Simulation summary

| formula | case | functional | remark | quadrupole coupling eQVzz/h of ⁹¹Zr [MHz] | net spin on the atom (in its Voronoi cell) [electrons] |
|---|---|---|---|---|---|
| monoclinic ZrO2 | interstitial carbon atom, charge -1, spin 1/2, about C1 symmetry, nucleus: Zr with 7 O at 2.13 to 2.33 Å and 1 C at 2.19 Å, 2.19 Å from the atom with the most spin | DD-PBE0 on HSE06 geometries | this charge is never the stable one | -20.9 | 0.027 |